First-principles data

At the GGA-PBEsol level, NaAgCl2 [P4/mmm] (1 + 1 superlattice) shows a static dielectric constant of 9.5.
According to DFT-LDA, a 2D slab of Ga1 Se1 (bilayer, parallel stacking, Se over Se) has an electron affinity of 4.09 eV.
According to BLYP, CdZnO2 [P-4m2] (remark: doubtful: it includes the strain energy of another functional's geometry) has a formation energy of -1.27 eV per atom.
According to GGA-PBEsol, a 2D slab of Cd1 Sc2 Se4 (bilayer, parallel stacking, Se over Se) has an electron affinity of 4.32 eV.
At the r²SCAN level, ordered Ta0.5Nb0.5N [Pmm2] shows a formation energy of -1.37 eV per atom.
At the r²SCAN level, As1 Ga1 In1 P1 [P-4m2] (2/2 superlattice) shows an elastic Debye temperature of 322.5 K.
At the SevenNet-0 (machine-learned potential) level, Hf1 O8 Sn2 Zr1 [P21] (2/2 superlattice) shows a formation energy of -2.55 eV per atom.
At the PW91 level, As1 Cd1 I1 Mg1 [R3m] (remark: doubtful: so small a gap may close between the k-points) shows a calculated band gap of 0.04 eV.
According to PET-OMAD-S+D3(BJ) (machine-learned potential), a 2D slab of S2 Sn1 (bilayer, 180° twist, S on top of S) has a binding energy of the two layers of 0.293 J/m².
At the revTPSS level, Co1 Fe2 Ni2 [P4/m] (1/1 superlattice) shows a largest spin moment on one atom of 2.632 μB.
At the GGA-PBEsol level, C2 Cr1 Ta1 Ti2 [P63/mmc] shows a net magnetic moment of 0.36 μB per atom.
At the PBE0@PBE level, AlInGa4P6 [P3m1] (2 + 2 superlattice) shows a calculated band gap of 2.47 eV.
According to GGA-PBE, Mg1 O6 Si2 Zn1 [P2/m] (2/2 superlattice) (remark: doubtful) has a hole mass (harmonic mean over directions) of 1.819 m_e.
According to r²SCAN, Ag1 Al1 [Pbcm] (2/2 superlattice) has a calculated band gap of 0.00 eV.
At the vdW-DF-C09 level, Se2 Te2 V1 W1 [P3m1] shows a density of states within about 0.4 eV of the Fermi level of 0.339 states/eV per atom, a spin polarisation near the Fermi level of -24.64 % and a largest spin moment on one atom of 0.880 μB.
According to PET-MAD-S 1.6 (machine-learned potential), HfZrW2C2 [P3m1] (1 + 1 superlattice) has a shear modulus (Hill average) of 79.16 GPa, a Young's modulus (Hill average) of 212.2 GPa, an elastic constant C11 of 397.9 GPa, an elastic constant C12 of 118.0 GPa, an elastic constant C13 of 139.5 GPa and an elastic constant C33 of 405.3 GPa.
According to GGA-PBEsol, As1 Cr1 Ni1 [Pmm2] has a calculated band gap of 0.00 eV.
According to PET-OMat-S (machine-learned potential), Cd2 Se1 Te3 Zn2 [Pmm2] has a shear modulus (Hill average) of 17.90 GPa, a Young's modulus (Hill average) of 46.79 GPa, a Poisson's ratio (Hill average) of 0.307, a longitudinal speed of sound in a polycrystal of 3.438 km/s, a transverse speed of sound in a polycrystal of 1.814 km/s and an elastic Debye temperature of 191.8 K.
At the HSE level, a 2D slab of Ge1 Sc2 Se2 Te2 (two monolayers stacked with a 180° twist, selenium above tellurium) (remark: doubtful: the step to a band edge, which was taken from another method's bands, may not hold here) shows a calculated band gap of 0.00 eV.
According to GGA-PBEsol, Ge1 O4 Ti1 [Pmma] (2/2 superlattice) has a volume of 11.0 Å³ per atom.
At the GGA-PBEsol level, Bi2FeRuO6 [R3] (2 + 2 superlattice) (remark: doubtful) shows a spin polarisation near the Fermi level of -14.32 % and a largest spin moment on one atom of 3.694 μB.
At the SevenNet-0 (machine-learned potential) level, Cd2 Mn1 Ni1 S4 [P3m1] (1/1 superlattice) shows a formation energy of -0.46 eV per atom.
According to GGA-PBEsol, As1 Nb1 P1 V1 [Imm2] has a volume of 15.1 Å³ per atom.
At the GGA-PBEsol level, Mo1 N4 Nb2 Ti1 [P-3m1] (1/1 superlattice) shows a calculated band gap of 0.00 eV.
At the GGA-PBE level, a sheet of GeBrI shows a calculated band gap of 2.35 eV.
At the PBE+D3(BJ) level, ordered In0.5Al0.5Sb [R3m] shows a formation energy of -0.06 eV per atom.
According to PBE+D3(BJ), a 2D slab of Ga1 S1 (2L, θ = 0°, S-over-hollow registry) has a lattice constant a of 3.606 Å, a mean distance to the nearest neighbour of 2.356 Å, a height between the outermost atoms of 12.39 Å and a spacing of the two layers' centres of 7.727 Å.
At the PBEsol+D3(BJ) level, a sheet of CaCl2 shows an electron affinity of 2.50 eV.
At the GGA-PBE level, B1 Ga1 Li4 Sb2 [R-3m] (1/1 superlattice) shows a formation energy of 0.00 eV per atom.
According to GGA-PBEsol, ordered In0.75Ga0.25As [R3m] has a volume of 26.8 Å³ per atom.
According to GGA-PBE, Cr1 Mo1 N2 [P63/mmc] (remark: doubtful: it includes the strain energy of another functional's geometry) has a formation energy of -0.42 eV per atom.
According to GGA-PBE, Al1 Ge1 Y1 [Cmcm] has a density of states within about 0.4 eV of the Fermi level of 0.303 states/eV per atom.